When BaMnI4 [#141] is calculated with r²SCAN+U, the calculated density is 3.96 g/cm^3 and the formation energy ΔE$_{cp}$ relative to the most competing phases is 45 meV per atom.
We ran r²SCAN+D4 on Si$_2$NCl$_7$ [P1] and found that its calculated density is 1.82 g/cm^3 and its formation energy ΔE$_{cp}$ relative to the most competing phases is 217 meV per atom.
We ran r²SCAN+U on NiCoF$_5$ (nickel cobalt fluoride) [Cc] and found that its calculated density is 4.49 g/cm^3 and its formation energy ΔE$_{cp}$ relative to the most competing phases is 54 meV per atom.
We ran r²SCAN+U on Na$_4$Fe$_5$O$_{10}$ (sodium iron oxide) [P$\bar{1}$] and found that its calculated density is 4.18 g/cm^3 and its formation energy ΔE$_{cp}$ relative to the most competing phases is 31 meV per atom.
We ran r²SCAN+U on CoSnBr$_5$F [P2$_1$] and found that its calculated density is 4.19 g/cm^3 and its formation energy ΔE$_{cp}$ relative to the most competing phases is 30 meV per atom.
We ran r2SCAN on intermetallic Mn$_3$Ni$_2$Cu$_4$Al$_3$ [P$\bar{3}$m1] and found that its calculated density is 6.80 g/cm^3, its formation energy ΔE$_{cp}$ relative to the most competing phases is 26 meV per atom, its cohesive energy is 4.09 eV/atom and its total density of states (TDOS) at E$_F$ is 0.40 per eV per atom.
We ran PBE on BaBe$_2$As$_2$ (barium beryllium arsenide) [I4/mmm] (without spin polarization) and found that its calculated density is 5.10 g/cm^3 and its cohesive energy is 3.68 eV/atom.
When LiScO$_2$ (lithium scandium oxide) [I4$_1$/amd] is calculated with r2SCAN, the calculated density is 3.44 g/cm^3, the formation energy ΔE$_{cp}$ relative to the most competing phases is -67 meV per atom and the cohesive energy is 6.07 eV/atom.
We ran r²SCAN+U on U$_2$O$_5$ (uranium oxide) [Cm] and found that its calculated density is 10.03 g/cm^3 and its formation energy ΔE$_{cp}$ relative to the most competing phases is 239 meV per atom. Experimentally, U2O5 (orthorhombic, Pnma) has a density of 8.35 g/cm³ (X-ray).
We ran PBE on CdSnAs2 [Pmc21] and found that its calculated density is 5.38 g/cm^3, its formation energy ΔE$_{cp}$ relative to the most competing phases is 19 meV per atom, its cohesive energy is 2.58 eV/atom and its total density of states (TDOS) at E$_F$ is 0.013 per eV per atom. Experimentally, CdSnAs2 (chalcopyrite, I-42d) has a density of 5.72 g/cm³.
We ran r²SCAN+U on RbFeF$_5$ (rubidium iron fluoride) [Cm] and found that its calculated density is 3.17 g/cm^3 and its formation energy ΔE$_{cp}$ relative to the most competing phases is 71 meV per atom.
When Be$_3$Ti$_5$Ta$_2$N$_9$ (beryllium titanium tantalum nitride) [R3m] is calculated with PBE, the calculated density is 7.20 g/cm^3, the formation energy ΔE$_{cp}$ relative to the most competing phases is 29 meV per atom, the cohesive energy is 6.73 eV/atom and the total density of states (TDOS) at E$_F$ is 0.28 per eV per atom.
When SiO$_2$ [F$\bar{4}$3m] is calculated with PBE, the calculated density is 1.36 g/cm^3, the formation energy ΔE$_{cp}$ relative to the most competing phases is 104 meV per atom and the cohesive energy is 6.28 eV/atom. Experimentally, SiO2 (phase not stated) has a density of 2.6 g/cm³ (298 K) and a cohesive energy of 6.25 eV per atom (from heats of formation and atomization).
When Y$_2$HfWO$_8$ (yttrium hafnium tungsten oxide) [I$\bar{4}$] is calculated with r2SCAN, the calculated density is 7.45 g/cm^3 and the cohesive energy is 7.18 eV/atom.
When KBaFeH7 [P-421m] is calculated with r2SCAN, the calculated density is 3.13 g/cm^3, the formation energy ΔE$_{cp}$ relative to the most competing phases is -26 meV per atom and the cohesive energy is 2.73 eV/atom.
When LiB$_6$ (lithium boride) [Cmmm] is calculated with PBE, the calculated density is 2.29 g/cm^3, the formation energy ΔE$_{cp}$ relative to the most competing phases is -23 meV per atom and the cohesive energy is 5.75 eV/atom.
When Ba$_2$CrNbO$_6$ (barium chromium niobium oxide) [R3m] is calculated with r2SCAN, the calculated density is 6.19 g/cm^3, the formation energy ΔE$_{cp}$ relative to the most competing phases is 30 meV per atom and the cohesive energy is 6.13 eV/atom.
We ran PBE on CaNi$_2$Si (calcium nickel silicide) [P6$_3$/mmc] and found that its calculated density is 4.51 g/cm^3, its formation energy ΔE$_{cp}$ relative to the most competing phases is -45 meV per atom, its cohesive energy is 4.54 eV/atom and its total density of states (TDOS) at E$_F$ is 0.59 per eV per atom.
We ran r2SCAN on intermetallic TiNbAl$_6$ [Cmmm] and found that its calculated density is 4.00 g/cm^3, its cohesive energy is 4.54 eV/atom and its total density of states (TDOS) at E$_F$ is 0.28 per eV per atom.
We ran PBE on Li8Al3As [I-4m2] and found that its calculated density is 1.86 g/cm^3, its formation energy ΔE$_{cp}$ relative to the most competing phases is 34 meV per atom, its cohesive energy is 2.51 eV/atom and its total density of states (TDOS) at E$_F$ is 0.19 per eV per atom.
When isoferroplatinum (FePt$_3$) is calculated with PBE, the calculated density is 17.88 g/cm^3, the formation energy ΔE$_{cp}$ relative to the most competing phases is -95 meV per atom, the cohesive energy is 5.60 eV/atom and the total density of states (TDOS) at E$_F$ is 0.90 per eV per atom. Experimentally, FePt3 (Pm-3m) has a density of 18.41 g/cm³ (isoferroplatinum, calculated from X-ray cell).
When Ag$_2$CdFe$_2$S$_5$ (silver cadmium iron sulfide) [Cmc2$_1$] is calculated with r2SCAN, the calculated density is 4.59 g/cm^3, the formation energy ΔE$_{cp}$ relative to the most competing phases is 32 meV per atom and the cohesive energy is 3.58 eV/atom.
We ran r²SCAN+rVV10 on Cs2Hg3Te4 [Ibam] and found that its calculated density is 6.72 g/cm^3, its formation energy ΔE$_{cp}$ relative to the most competing phases is 24 meV per atom and its cohesive energy is 2.15 eV/atom.
We ran PBE on intermetallic CsSrBi [P4/nmm] and found that its calculated density is 4.63 g/cm^3, its formation energy ΔE$_{cp}$ relative to the most competing phases is -71 meV per atom and its cohesive energy is 2.35 eV/atom.
When intermetallic ThIn [I4$_1$/amd] is calculated with r2SCAN, the calculated density is 9.50 g/cm^3, the formation energy ΔE$_{cp}$ relative to the most competing phases is 23 meV per atom, the cohesive energy is 4.56 eV/atom and the total density of states (TDOS) at E$_F$ is 0.65 per eV per atom.
We ran HSE06 on intermetallic RbHgBi [P6$_3$/mmc] and found that its calculated density is 6.74 g/cm^3 and its formation energy ΔE$_{cp}$ relative to the most competing phases is -70 meV per atom.
We ran r²SCAN+rVV10 on Pb$_2$OF$_2$ [Pnma] and found that its calculated density is 8.69 g/cm^3, its formation energy ΔE$_{cp}$ relative to the most competing phases is 14 meV per atom and its cohesive energy is 4.22 eV/atom. Experiment gives Pb2OF2 (phase not stated) a density of 8.16 g/cm³ (tetragonal).
We ran r²SCAN+U on FeTaO4 [P2/c] and found that its calculated density is 6.72 g/cm^3 and its formation energy ΔE$_{cp}$ relative to the most competing phases is 22 meV per atom.
When CsH$_4$F$_5$ [I4$_1$/a] is calculated with r2SCAN, the calculated density is 2.49 g/cm^3, the formation energy ΔE$_{cp}$ relative to the most competing phases is -2 meV per atom and the cohesive energy is 3.44 eV/atom.
We ran r²SCAN+rVV10 on Re3Se2Br5 [R3] and found that its calculated density is 6.24 g/cm^3, its formation energy ΔE$_{cp}$ relative to the most competing phases is 48 meV per atom and its cohesive energy is 4.15 eV/atom.
We ran r2SCAN on EuPd$_2$Sb (europium palladium antimonide) [Fm$\bar{3}$m] and found that its calculated density is 9.96 g/cm^3, its cohesive energy is 3.95 eV/atom and its total density of states (TDOS) at E$_F$ is 1.20 per eV per atom.
We ran r²SCAN+rVV10 on La(CN$_2$)I [P2$_1$/m] and found that its calculated density is 4.35 g/cm^3, its formation energy ΔE$_{cp}$ relative to the most competing phases is 45 meV per atom and its cohesive energy is 5.72 eV/atom.